DFT results

r²SCAN+rVV10 predicts that the etch step *GaF2 + *N + HF(g) + HF(g) → *GaF2-F + *N-H + HF(g) (HF splitting its H-F bond over GaF2 and N, with a second HF as the proton's relay) on GaN(0001), with three F for every four top Ga atoms (periodic surface cell, 1.05 nm² in area) (remark: not checked against measurements; other bonds change too; the polar slab has an unscreened field; the product isn't quite the equation's) has a ΔE_rxn (separated reactants → separated products) of -0.72 eV, an E(adsorbed products) − E(separated reactants) of -1.11 eV and a desorption energy of the product molecule of 0.39 eV.
RPBE//r²SCAN+rVV10 predicts that the etch reaction ZnF2(s) + 2 HCl(g) → ZnCl2(g) + 2 HF(g) of ZnF2 (bulk) (space group P42/mnm) (remark: only r2SCAN+rVV10 has a lab check's verdict) has an overall reaction energy per atom removed of 0.05 eV.
transition-state theory on r²SCAN+rVV10 predicts that p-toluidine adsorbed on amorphous HfO2 surface with an OH density of 6.7 nm⁻² (cell footprint 1.19 nm², gas pressure set to 10 Pa) (remark: not checked against measurements; one patch of a glass that a learned potential made) has a log10 of the equilibrium fractional coverage by the intact molecule at 250 °C, ignoring reactions of -0.8.
r²SCAN+rVV10 gives the reaction Si-O + HF → Si-F + H-O of one molecule with one Si-O bond in amorphous SiO2 of low density (at one 1.61 Å bond picked as typical, with the attacked Si bonded to 4 O, and the leaving O to 2 Si at an angle of 146° to the bond, in the product) (remark: the glass is a bond-switching model; the attacked bond doesn't fully break) a Si–O distance for the scissile bond (attacked to departing atom) of 1.95 angstrom, an interatomic distance from the attacked Si center to the F of the reacting molecule of 1.65 angstrom, a distance between the attacking molecule's fluorine and the transferring hydrogen of 3.16 angstrom and a distance between the leaving O and the transferred H of 0.97 angstrom.